Calculated properties

wurtzite GaN co-doped with Be (12.5% of cation sites) and Sn (12.5% of cation sites), zero pressure, one Ga36Be6Sn6N48 SQS by r2SCAN+rVV10 (remark: not checked against measurements) => longitudinal sound speed along c at open circuit 7.84 km/s
aqueous C2H9N2⁺, singlet, protonated at amine N; ligand, in any protonation state: ethylenediamine by ωB97M-V/SMD//B3LYP-D4 with 12 explicit outer waters => mean total intrinsic atomic orbital charge on the outer waters 0.05 e
O at an interstitial site in amorphous In-Zn oxide (In:Zn = 1:3 at. ratio), electron chemical potential at the CBM, ½O2 as the reservoir by HSE06 (remark: a learned potential made the glass; not checked against measurements, and a related check on crystals missed) => standard deviation over sites of the formation energy (charge 0) 0.13 eV, standard deviation over sites of the formation energy (charge -2) 0.26 eV
diamond cubic Si (space group Fd-3m), interstitial Nb, charge +1, spin 1, about C3v symmetry, nucleus: Si with 4 Si at 2.35 to 2.36 Å, 4.52 Å from the atom with the most spin, mean of 3 alike by HSE06 (remark: sensitive to the k-mesh) => net spin on the atom (in its Voronoi cell) 0.003 electrons, net s spin on the atom (in its PAW sphere) -0.001 electrons, net p spin on the atom (in its PAW sphere) -0.004 electrons, net d spin on the atom (in its PAW sphere) 0.002 electrons
amorphous In-Zn oxide (In:Zn = 1:5), H atom (neighbours Zn at 1.67 Å (which has 4 O), Zn at 1.72 Å (3 O); nearest O at 2.33 and 2.37 Å) at interstitial H (charge 0; as H on metal; nearest metals Zn at 1.7 Å, Zn at 1.7 Å, Zn at 2.5 Å, Zn at 2.9 Å and Zn at 3.0 Å) by r2SCAN (remark: a learned potential made the glass; the structure isn't a minimum in HSE06; this form is never the stable one in HSE06) => isotropic ¹H hyperfine coupling 556 MHz, principal ¹H hyperfine value (smallest in size) 554 MHz, principal ¹H hyperfine value (middle in size) 556 MHz, principal ¹H hyperfine value (largest in size) 557 MHz
low-density amorphous SiO2, one HF molecule, TS geometry at one supercell's bottleneck, centred 2.9 Å from the nearest atom of the empty host, with a closest H–O contact of 2.25 Å by r2SCAN+rVV10 (remark: the glass is a bond-switching model; a lower path may be missing) => harmonic wavenumber of the guest with the glass held still (highest mode) 3980 cm-1, harmonic wavenumber of the guest with the glass held still (2nd highest mode) 430 cm-1, harmonic wavenumber of the guest with the glass held still (3rd highest mode) 100 cm-1, harmonic wavenumber of the guest with the glass held still (4th highest mode) 70 cm-1, harmonic wavenumber of the guest with the glass held still (5th highest mode) 50 cm-1
adsorbed HF on Al/Ni-terminated NiAl(110) by detailed balance with unit sticking on optB88-vdW//rev-vdW-DF2 (remark: the same calculation in rev-vdW-DF2 missed its lab check on binding energies) => log10 of the desorption rate constant in s⁻¹ (200 °C) 11.6, log10 of the desorption rate constant in s⁻¹ (300 °C) 11.9, log10 of the desorption rate constant in s⁻¹ (400 °C) 12.1
baddeleyite (ZrO2), Nb_{Zr}-H_{i} pair, charge -1, C1 symmetry, local vibrational mode: the 2nd highest of 3 by HSE06 at r2SCAN's lattice => harmonic wavenumber 1230 cm-1